First-principles data

ordered W0.5Mo0.5S2 in P-6m2 (+2% uniaxial strain along [11-20]) was studied in GGA-PBE (remark: doubtful), where its m_e* equals 0.59 m0.
Mg1 O2 Pb1 in Amm2 (-1.5% biaxial strain in the (010) plane) was studied in GGA-PBEsol, where its m_e* equals 0.40 m0.
Within r2SCAN+rVV10, Br1 Mg1 N1 Zn1 in R3m is found to have a m_e* of 0.18 m0.
Within GGA-PBE, NbVO5 in Cc (+1.5% uniaxial strain along [001]) (remark: doubtful) is found to have a m_e* of 1.79 m0.
Within GGA-PBEsol, Cs2Pb2Cl3Br3 in P-4m2 (+1% biaxial strain in the (001) plane) is found to have a m_e* of 0.26 m0.
Within DFT-LDA, ordered Sn0.75Si0.25C in P-43m (-1.6% biaxial strain in the (001) plane) is found to have a m_e* of 0.44 m0.
Within GGA-PBE, ordered Ge1.5Si1.5N4 in Cc (-0.75% biaxial strain in the (001) plane) is found to have a m_e* of 0.38 m0.
ordered Sn0.5Ge0.5Se0.5S1.5 in P1 was studied in GGA-PBEsol, where its m_e* equals 0.29 m0.
Within GLLB-SC, Li2 O4 Pb1 Ti1 in I-4m2 (at 6 GPa) (remark: doubtful) is found to have a m_e* of 1.02 m0.
Ge1 Hf2 O8 Zr1 in P2/m was studied in GGA-PBEsol, where its m_e* equals 0.55 m0.
A freestanding sheet of In3 Sb1 Se6 (on the lattice of Bi3SbSe6) was studied in DFT-LDA, where its m_e* equals 0.19 m0.
Within GGA-PBE, C6 Si5 Ti1 in P3m1 is found to have a m_e* of 0.53 m0.
Ge2 Sb1 Sc1 Se5 in P3m1 was studied in DFT-LDA, where its m_e* equals 0.60 m0.
Mg3 S5 Se1 Zn3 in P3m1 (-1.5% uniaxial strain along [11-20]) was studied in r²SCAN, where its m_e* equals 0.23 m0.
Within GGA-PBE, La2 Lu1 O6 Y1 in P3m1 is found to have a m_e* of 1.64 m0.
Within PBE+D3, CdBiO2Cl in P21/m is found to have a m_e* of 0.66 m0.